Compound	System	Functional	Remark	Result
InGaZnO4:I (R3m, 2.78% substitution on the O site, [I] = 1.4×10²¹ cm⁻³)	Ga and Zn in different layers, q = 0 dopant with periodic images, nearest neighbors 1 Ga and 3 Zn, r2SCAN lattice of the undoped host, no SOC	DFT-r2SCAN	not checked against measurements	Ω_cell × rms electron–dopant matrix element M_kk′ for k and k′ 0.73 Å⁻¹ apart at 1.51 eV from the band edge 34 eV Å³
wurtzite CdS (P63mc) with Al on 2.78% of the Cd sites (5.5×10²⁰ cm⁻³)	periodic array of neutral dopants, at the undoped r2SCAN+rVV10 lattice, no spin-orbit coupling	DFT-r2SCAN	not checked against measurements	Ω_cell × rms electron–dopant matrix element M_kk′ for k and k′ 0.47 Å⁻¹ apart at 0.85 eV from the band edge 49 eV Å³
α-Ga2O3 (R-3c) with F on 2.08% of the O sites (1.3×10²¹ cm⁻³)	periodic array of neutral dopants, at the undoped r2SCAN lattice, no spin-orbit coupling	TASK on r²SCAN geometries	not checked against measurements	Ω_cell × rms electron–dopant matrix element M_kk′ for k and k′ 0.70 Å⁻¹ apart at 1.31 eV from the band edge 29 eV Å³
GaAs (F-43m) with a substitutional thallium concentration of 1.4×10²¹ cm⁻³ (6.25% of the gallium sublattice)	periodic neutral impurities, r2SCAN lattice of the undoped host, spin-orbit coupling neglected	DFT-r2SCAN	not checked against measurements	Ω_cell × rms electron–dopant matrix element M_kk′ for k and k′ 1.11 Å⁻¹ apart at 0.41 eV from the band edge 21 eV Å³
GaAlAs2 (P-4m2) doped with silicon to 3.4×10²⁰ cm⁻³ (3.12% of the gallium sites)	atomically ordered alloy, neutral dopants on a regular lattice, r2SCAN cell of the dopant-free crystal, SOC off	TASK on r²SCAN geometries	not checked against measurements	Ω_cell × rms electron–dopant matrix element M_kk′ for k and k′ 1.11 Å⁻¹ apart at 0.00 eV from the band edge 140 eV Å³
Si (Fd-3m) with Ti on 1.56% of the Si sites (7.7×10²⁰ cm⁻³)	periodic array of neutral dopants, at the undoped r2SCAN lattice, no spin-orbit coupling	HSE06 on r²SCAN geometries	not checked against measurements	Ω_cell × rms electron–dopant matrix element M_kk′ for k and k′ 0.58 Å⁻¹ apart at 0.04 eV from the band edge 42 eV Å³